Compound & Case & Theory & Remark & Result \\
\hline
gaseous Sn(O)Me2 & name: dimethyloxotin & ωB97X-D3(BJ) & - & ZPE correction 2.027 eV \\
gaseous Ta(SH)3⁻ & doublet, rearranged, anion of: tris(sulfanyl)tantalum & ωB97X-D3(BJ) & - & ZPE correction 0.696 eV; smallest harmonic wavenumber 85 cm^-1; highest harmonic frequency ω_max 2719 cm^-1 \\
gaseous Fe(acac)2⁻ & quartet, anion of: bis(acetylacetonato)iron & ωB97X-D3(BJ) & - & ZPE correction 6.059 eV \\
gaseous Ir(MeCp)(CO)⁻ & doublet, anion of: carbonyl(methylcyclopentadienyl)iridium & ωB97X-D3(BJ) & - & ZPE correction 3.226 eV \\
gaseous BBr2I⁺ & doublet, cation of: dibromoiodoborane & ωB97X-D3(BJ) & - & ZPE correction 0.151 eV \\
gaseous ZnCl(NEt2)⁻ & doublet, anion of: chloro(diethylamido)zinc & ωB97X-D3(BJ) & - & ZPE correction 3.762 eV \\
gaseous ZrH(NHMe)3⁻ & doublet, anion of: hydridotris(methylamido)zirconium & ωB97X-D3(BJ) & the ion is at best metastable & ZPE correction 4.397 eV \\
gaseous W(CO)5(NCMe)⁺ & doublet, cation of: (acetonitrile)pentacarbonyltungsten & ωB97X-D3(BJ) & - & ZPE correction 2.398 eV \\
gaseous HfMe2 & name: dimethylhafnium & ωB97X-D3(BJ) & - & ZPE correction 1.806 eV \\
gaseous ScMe3 & name: trimethylscandium & ωB97X-D3(BJ) & - & ZPE correction 2.725 eV \\
gaseous TaF & name: tantalum monofluoride & ωB97X-D3(BJ) & - & ZPE correction 0.042 eV; ω_harm 676 cm^-1 \\
gaseous CF3CH2⁻ & singlet, anion of: 2,2,2-trifluoroethyl radical & ωB97X-D3(BJ) & - & ZPE correction 0.993 eV; smallest harmonic wavenumber 241 cm^-1; highest harmonic frequency ω_max 3162 cm^-1 \\
gaseous Ga(allyl)Me⁺ & singlet, cation of: (allyl)(methyl)gallium & ωB97X-D3(BJ) & - & ZPE correction 2.890 eV \\
gaseous ScI2⁻ & singlet, anion of: scandium diiodide & ωB97X-D3(BJ) & - & ZPE correction 0.031 eV \\
gaseous In(hfac)⁺ & doublet, cation of: (hexafluoroacetylacetonato)indium & ωB97X-D3(BJ) & - & ZPE correction 1.772 eV \\
gaseous CF3CH=CF2 & name: 1,1,3,3,3-pentafluoropropene & ωB97X-D3(BJ) & - & ZPE correction 1.162 eV \\
gaseous NiCl2⁻ & doublet, anion of: nickel dichloride & ωB97X-D3(BJ) & - & ZPE correction 0.055 eV \\
gaseous CuCp(PF3)⁻ & doublet, anion of: (cyclopentadienyl)(trifluorophosphine)copper & ωB97X-D3(BJ) & - & ZPE correction 2.459 eV \\
gaseous SnMe(NMe2)⁻ & doublet, anion of: (dimethylamido)(methyl)tin & ωB97X-D3(BJ) & - & ZPE correction 3.136 eV \\
gaseous Al(CH2Ph)Cl2 & name: (benzyl)dichloroaluminium & ωB97X-D3(BJ) & - & ZPE correction 3.341 eV \\
gaseous c-Si5H10 & name: cyclopentasilane & ωB97X-D3(BJ) & - & ZPE correction 2.375 eV \\
gaseous ZnMe2⁺ & doublet, cation of: dimethylzinc & ωB97X-D3(BJ) & - & ZPE correction 1.869 eV \\
gaseous Ta(OMe)4⁺ & singlet, cation of: tetramethoxotantalum & ωB97X-D3(BJ) & - & ZPE correction 4.593 eV \\
gaseous MnCl(CO) & name: carbonylchloromanganese & ωB97X-D3(BJ) & - & ZPE correction 0.231 eV; smallest harmonic wavenumber 56 cm^-1; highest harmonic frequency ω_max 2083 cm^-1 \\
gaseous MoCpCl⁺ & quartet, cation of: chloro(cyclopentadienyl)molybdenum & ωB97X-D3(BJ) & - & ZPE correction 2.364 eV \\
gaseous ReCl3⁻ & sextet, anion of: rhenium trichloride & ωB97X-D3(BJ) & a ground state's spin is unsure; the ion may have a lower form & ZPE correction 0.070 eV \\
gaseous CHFBr⁺ & singlet, cation of: bromofluoromethyl radical & ωB97X-D3(BJ) & - & ZPE correction 0.508 eV \\
gaseous HfCpH2 & name: (cyclopentadienyl)dihydridohafnium & ωB97X-D3(BJ) & - & ZPE correction 2.571 eV \\
gaseous AlH(nPr)⁻ & singlet, anion of: hydrido(propyl)aluminium & ωB97X-D3(BJ) & - & ZPE correction 2.637 eV \\
gaseous CrO2H2 & name: dihydridodioxochromium & ωB97X-D3(BJ) & - & ZPE correction 0.580 eV; smallest harmonic wavenumber 412 cm^-1; highest harmonic frequency ω_max 2022 cm^-1 \\
gaseous TiMe4⁻ & doublet, anion of: tetramethyltitanium & ωB97X-D3(BJ) & - & ZPE correction 3.638 eV \\
gaseous Zn(allyl)Cl⁻ & doublet, anion of: (allyl)chlorozinc & ωB97X-D3(BJ) & - & ZPE correction 1.891 eV \\